A C atom (bonded to 3 H and C; C-C 1.53 Å; one of 3 alike) of intact adsorbed Hf(NEtMe)4 on fluorinated monoclinic HfO2(-111), with 18.3 F per nm² (coverage 0.76 per nm²) was studied in r2SCAN ΔSCF on r2SCAN+rVV10 geometries (remark: not checked against measurements; the surface is metastable, as it has a lower form; a bond of the surface opens), where its C 1s binding energy shift relative to C bonded to 3 H and one C in gas-phase Hf(NEtMe)4 equals 0.84 eV, its carbon 1s initial-state core-level shift relative to C bonded to 3 H and C in gaseous Hf(NEtMe)4 equals 1.51 eV and its final-state part of the C 1s binding-energy shift vs. C bonded to 3 H and C in gas-phase Hf(NEtMe)4 equals -0.67 eV.
Within r2SCAN+rVV10, the band of the Hf-O stretch of OH bonded to Hf (one mode per cell) at the reacting site before the step O-HfCl2(OH)* + H2O → O-HfCl(OH)2* + HCl (earlier: HfCl4 binds at O-H and loses Cl as HCl, then H2O replaces the grafted group's Cl with OH, releasing HCl) on (101) surface of α-cristobalite SiO2 with 4.9 Q³ silanols/nm² (cell area 1.6 nm²) (remark: not checked against measurements; less sure, as it couples to atoms that were held) is found to have an infrared intensity per cell for polarization perpendicular to the surface of 0.2 km/mol.